DFT results

Crystal  Symmetry  System  Method  Result
NbTaLi2O6  R3  -2.25% isotropic strain within the (11-20) plane  vdW-DF-cx  conduction-band effective mass 0.98 m_0
Ge3C  P-4m2  -  PET-OMAD-S (machine-learned potential)  Hill-averaged shear modulus G_H 57.12 GPa; isotropic Young's modulus in the Voigt–Reuss–Hill (VRH) scheme 144.7 GPa; elastic stiffness constant C11 167.8 GPa; elastic stiffness constant C12 62.86 GPa; elastic stiffness constant C13 74.06 GPa; elastic stiffness constant C33 171.7 GPa